Task: estimate the SevenNet-0 (machine-learned potential) result for In4BSb5 [R3m, No. 160].
Answer: Voigt–Reuss–Hill shear modulus 8.85 GPa, modulus of elasticity (Hill average) 24.56 GPa, C11 45.05 GPa, C12 31.12 GPa, C13 29.28 GPa and C33 57.63 GPa

Task: estimate the SevenNet-l3i5 (machine-learned potential) result for HfCs2Cl4Br2 [I4/mmm, No. 139].
Answer: Voigt–Reuss–Hill shear modulus 3.57 GPa, modulus of elasticity (Hill average) 9.43 GPa, C11 13.80 GPa, C12 5.83 GPa, C13 6.83 GPa and C33 11.75 GPa

Task: estimate the PET-OMAD-S (machine-learned potential) result for Y3AlN [Pm-3m].
Answer: Voigt–Reuss–Hill shear modulus 68.57 GPa, modulus of elasticity (Hill average) 163.4 GPa, C11 178.7 GPa, C12 43.19 GPa, C44 69.12 GPa and Poisson's ratio (Hill) 0.192

Q: What does PBEsol give for Zn2SnSiSb4 [I-4]?
A: The Voigt–Reuss–Hill shear modulus is 27.66 GPa, the modulus of elasticity (Hill average) is 70.39 GPa, the C11 is 76.88 GPa, the C12 is 38.85 GPa, the C13 is 39.00 GPa and the C33 is 76.42 GPa.

Q: What does LDA give for SnGaKSeS3 [P1, No. 1]?
A: The Voigt–Reuss–Hill shear modulus is 11.67 GPa, the modulus of elasticity (Hill average) is 29.23 GPa, the Poisson's ratio (Hill) is 0.252, the vL (polycrystal) is 3.123 km/s and the S-wave velocity of the polycrystalline material is 1.798 km/s.

Task: estimate the PET-OMat-S (machine-learned potential) result for Al5N4P [I-4m2, No. 119].
Answer: Voigt–Reuss–Hill shear modulus 83.42 GPa, modulus of elasticity (Hill average) 212.6 GPa, C11 250.5 GPa, C12 93.82 GPa, C13 124.9 GPa and C33 225.2 GPa

Q: What does MACE-MPA-0 (machine-learned potential) give for Al2Pt2YMg [P-3m1, No. 164]?
A: The Voigt–Reuss–Hill shear modulus is 39.40 GPa, the modulus of elasticity (Hill average) is 103.2 GPa, the C11 is 186.3 GPa, the C12 is 90.68 GPa, the C13 is 52.21 GPa and the C33 is 103.2 GPa.

Q: What does PET-OMAD-S (machine-learned potential) give for ordered K0.75Na0.25CN [Fmm2, No. 42]?
A: The Voigt–Reuss–Hill shear modulus is 5.28 GPa, the modulus of elasticity (Hill average) is 14.46 GPa, the maximum zone-centre phonon frequency ω_max of the modelled cell is 2113 1/cm, the Poisson's ratio (Hill) is 0.371, the vL (polycrystal) is 3.946 km/s and the S-wave velocity of the polycrystalline material is 1.787 km/s.